Calculated properties

| Compound | Space group | Functional | Result |
|---|---|---|---|
| Mg3Ni2Ge2 | Pbcm | DFT (r2SCAN) | shortest Ni–Ge distance 2.31 Å; shortest Mg–Ni distance 2.64 Å; shortest Mg–Ge distance 2.72 Å |
| Ta5W2 | R-3m | DFT (r2SCAN) | shortest Ta–W distance 2.72 Å |
| Tl3Bi(PO4)2 | P-3m1 | DFT (r2SCAN) | shortest P–O distance 1.52 Å; shortest Bi–O distance 2.34 Å; shortest Tl–O distance 2.53 Å |
| Ag3MnSc3S8 | R-3m | DFT (r2SCAN) | shortest Mn–S distance 2.40 Å; shortest Sc–S distance 2.56 Å; shortest Ag–S distance 2.76 Å |